Simulation summary

DFT (PBEsol) run on Ir3Si [No. 140], iridium-site tantalum (TaIr) (13-fold site), 1/24 substitution finished: electronic density of states near the Fermi level (within about 0.4 eV) = 0.540 states/eV per atom
PET-MAD-S 1.6 (machine-learned potential) run on HfRu2In [P4/mmm], neutral In-on-Hf antisite, 32-atom cell, from the pure elements finished: formation energy E_f = 1.99 eV
DFT (PBEsol) run on Au3Pd12Mn [No. 123], palladium-site cobalt (CoPd) (site 5 of 5), 1/24 substitution finished: ΔE_sub = 0.49 eV
DFT (PBEsol) run on scheelite-type ReRbO4, (001) surface, t_film = 9.7 Å finished: surface energy = 0.14 J m-2
r2SCAN meta-GGA run on Zn2Ag3La [No. 194], (10-10) surface, t_film = 11.8 Å finished: mean nearest-neighbour distance = 2.734 Å, height difference between the highest and lowest nuclei in the film = 10.43 Å, shortest interatomic distance d_min = 2.590 Å
vdW-DF-cx run on MnHf4 [No. 87] (remark: doubtful: it includes the strain energy of another functional's geometry) finished: enthalpy of formation = -0.06 eV atom⁻¹
DFT (PBEsol) run on Ni5PdPtFe [No. 123], iron-site zinc (ZnFe), 1/4 substitution finished: a-axis lattice constant = 3.679 Å, length of lattice vector c = 6.942 Å, mean dopant–neighbour distance over the 12 closest atoms = 2.523 Å, atomic volume change ΔΩ/Ω_0 = 0.258 %
AM05 run on AuSrO2 [No. 12], oxygen-site nitrogen (NO) (4-fold site), 1/12 substitution finished: total spin moment m_s of the cell = 1 Bohr magnetons, max. atomic spin moment m_s = 0.438 Bohr magnetons
HSE06 hybrid DFT run on InPt8 [No. 139] finished: mean atomic volume = 15.5 Å3/atom
GAM run on Al4SrO7 [No. 15], aluminum-site lead (PbAl) (site 1 of 2), 1/16 substitution finished: total spin moment m_s of the cell = 0.999 Bohr magnetons, max. atomic spin moment m_s = 0.242 Bohr magnetons
MS-PBEl run on V2TiC2 [No. 71], (010) surface, t_film = 6.0 Å (remark: doubtful: it includes the strain energy of another functional's geometry) finished: surface energy = 2.27 J m-2
HSE06 hybrid DFT run on Bi3Ca3As2PSe3 [No. 8] finished: theoretical E_g = 1.43 eV
vdW-DF2 run on Pd3Tl2Se4 [No. 69], (001) surface, t_film = 12.0 Å finished: ionization potential = 4.91 eV
N12 run on GaTi2N [No. 194], (10-10) surface, t_film = 12.9 Å finished: electronic density of states near the Fermi level (within about 0.2 eV) = 0.723 states/eV per atom
PBEsol+SOC run on MoO3-II [No. 11] finished: theoretical largest E_g near the Fermi energy = 1.992 eV, theoretical occupied-unoccupied gap = 1.992 eV [observed: MoO3 (Pnma): band gap = 2.9 eV (crystalline)]
r2SCAN meta-GGA run on Cd2Rb2SSe2 [No. 12], (110) surface, t_film = 4.1 Å finished: surface energy = 0.30 J m-2
PBEsol+DMFT run on L12 Pt3Mn [No. 221] finished: largest screened d-shell local moment in the paramagnetic phase = 3.903 Bohr magnetons, largest unscreened (instantaneous) d-shell local moment = 4.018 Bohr magnetons
BEEF-vdW run on Pt2Ti2S3Se5 [No. 6], neutral sulfur monovacancy (VS) (site 2 of 3), 24-atom supercell, elemental reference states (remark: doubtful: it includes the strain energy of another functional's geometry) finished: formation energy E_f = 1.42 eV
DFT (PBEsol) run on Nb2MoAl9 [C2/m], Zn substituting for Al (site 5 of 5), 1 in 27 finished: electronic density of states near the Fermi level (within about 0.4 eV) = 0.263 states/eV per atom, total spin moment m_s of the cell = 0.000 Bohr magnetons, max. atomic spin moment m_s = 0.000 Bohr magnetons
r2SCAN meta-GGA run on AuY2P2O [No. 12] finished: mean atomic volume = 18.7 Å3/atom
rev-vdW-DF2 run on Ca3Pd7Ag2 [C2/m], neutral Pd vacancy (7-fold site), 36-atom cell, from the pure elements (remark: doubtful: it includes the strain energy of another functional's geometry) finished: formation energy E_f = 1.40 eV
HSE06 hybrid DFT run on Sn4Zn2Sr3, film, in (110) orientation,, roughly 9 angstroms thick, using the ordered phase's crystallographic axes finished: electronic density of states near the Fermi level (within about 0.2 eV) = 0.404 states/eV per atom
DFT (PBEsol) run on Al2GaB2As5 [No. 160], (11-20) surface, t_film = 3.8 Å finished: theoretical E_g = 1.09 eV
r2SCAN meta-GGA run on RhMoZrHf [No. 216] finished: a-axis lattice constant = 6.560 Å